FeNi (Pm-3m) / MEAM (force field) / E − E(CuPt-type): 19.59 meV per atom
SrAl2TiO6 (No. 123) / GGA-PBEsol / volume per atom: 9.8 Å³/atom
TaPF (No. 156) / DFT-LDA / DOS near EF (about ±0.2 eV): 0.649 states/eV per atom / ⟨vF⟩: 3.735 10⁵ m/s
TiMo (No. 65), ε_[010] = -0.8%, uniaxial / SevenNet-l3i5 (machine-learned potential) / energy relative to the unstrained structure: 0.422 meV per atom / uniaxial stress (tension positive): -1.048 GPa
Pd3Ni3Mn2N2 (No. 99) / MACE-MPA-0 (machine-learned potential) (remark: without LO-TO splitting) / highest optical phonon frequency at Γ: 615 cm⁻¹
Sr2ZrSnO6 (P4/m), +2% biaxial strain in the (001) plane / AM05 / electron effective mass m*: 0.43 mₑ
Ag2PbGeTe4 (No. 40), (001) plane strained biaxially by -2.4% / r2SCAN meta-GGA / cell parameter a: 10.92 angstrom / b lattice parameter: 11.17 angstrom / unit-cell parameter c: 8.121 angstrom / ρ_calc: 6.743 g/cm³ / average distance from each atom to its closest neighbor: 2.701 angstrom / minimum distance from Pb to its nearest neighbors: 3.165 angstrom
In5AlSb6 (No. 8) / GGA-PBE / theoretical bandgap energy: 0.00 eV